DFT results

Calculations on a (110)-oriented surface of C₁₂H₈Cl₂CoN₄S₂ (space group P1̄) (top layer half a layer of H, then H) with r²SCAN+rVV10 yield a displacement of surface hydrogen atoms away from the middle of the slab of 0.02 angstrom.

Calculations on a (100)-oriented surface of Ho-Pd-Ga compound HoPdGa (space group Pnma) (top layer Ho, then Ga) with r2SCAN meta-GGA yield a displacement of surface holmium atoms away from the middle of the slab of -0.30 angstrom.

With r2SCAN meta-GGA, we obtain for a (100)-oriented surface of plutonium molybdenum boride (PuMoB₄) (space group Pbam) (top layer B, then PuMoB₂) a displacement of surface boron atoms away from the middle of the slab of -0.47 angstrom.

With r2SCAN meta-GGA, we obtain for the (010) surface of Mg2Ag2In (space group C2/c) (ending in Mg2Ag2 over In) a displacement of surface silver atoms away from the middle of the slab of -0.34 angstrom and a displacement of surface magnesium atoms away from the middle of the slab of -0.10 angstrom.

With r2SCAN meta-GGA, we obtain for a (001)-oriented surface of iron germanide (FeGe₂) (space group C2/m) (top layer Ge, then Fe) a displacement of surface germanium atoms away from the middle of the slab of -0.27 angstrom.

Calculations on a (0001)-oriented surface of Er-Hg compound ErHg₃ (space group P6₃/mmc) (top layer ErHg₃, then ErHg₃) with r2SCAN meta-GGA yield a displacement of surface erbium atoms away from the middle of the slab of -0.19 angstrom and a displacement of surface mercury atoms away from the middle of the slab of 0.16 angstrom.

With r²SCAN+rVV10, we obtain for the (-111) surface of Hg2(H4TeO6)(H6TeO6)·2H2O (space group P-1) (ending in H over H, O and H2O2) a displacement of surface hydrogen atoms away from the middle of the slab of -0.39 angstrom.

Calculations on a (010)-oriented surface of mullite-type Mn₂YO₅ (top layer 2 O, then Y) with r²SCAN+U yield a displacement of surface oxygen atoms away from the middle of the slab of -0.04 angstrom.

With r2SCAN meta-GGA, we obtain for a (101)-oriented surface of Al₂SeO₆ (space group Pnnm) (top layer O, then AlO) a displacement of surface oxygen atoms away from the middle of the slab of -0.10 angstrom.

Calculations on a (010)-oriented surface of calcium indium arsenide (Ca₃In₂As₄) (space group Pnnm) (top layer Ca, then As) with r²SCAN+rVV10 yield a displacement of surface calcium atoms away from the middle of the slab of -0.24 angstrom.

With r²SCAN+rVV10, we obtain for a (101̄2)-oriented surface of barium calcium telluride (Ba₂CaTe₃) (space group P3̄m1) (top layer Ba₂CaTe₃, then Ba₂CaTe₃) a displacement of surface barium atoms away from the middle of the slab of 0.00 angstrom and a displacement of surface calcium atoms away from the middle of the slab of -0.26 angstrom.

With r²SCAN+U, we obtain for a (101̄1)-oriented surface of NiAs₂O₆ (space group P3̄1m) (top layer O, then O and As) a displacement of surface oxygen atoms away from the middle of the slab of -0.02 angstrom.

Calculations on a (112̄2)-oriented surface of NiAs-type FeSb (top layer half a layer of Fe, then Sb, Fe and Sb) with r2SCAN meta-GGA yield a displacement of surface iron atoms away from the middle of the slab of -2.21 angstrom.

Calculations on a (103)-oriented surface of strontium indium oxide (Sr₃In₂O₆) (space group I4/mmm) (top layer Sr, then 2 O) with r2SCAN meta-GGA yield a displacement of surface strontium atoms away from the middle of the slab of -0.25 angstrom.

With r²SCAN+rVV10, we obtain for a (111)-oriented surface of C₂₈H₂₈CuN₁₄ (space group P1̄) (top layer H, then N (out of C₂HN₂), C, H (out of CH), C, HN₂, C (out of CH), CHN, H, H, H, C₂HN (out of C₂HN₂), CH, CH₃ and C₂H₂) a displacement of surface hydrogen atoms away from the middle of the slab of -0.33 angstrom.

With r2SCAN meta-GGA, we obtain for a (110)-oriented surface of bismuth indium oxide (BiInO₄) (space group P2/c) (top layer 2 O, then BiIn) a displacement of surface oxygen atoms away from the middle of the slab of -0.01 angstrom.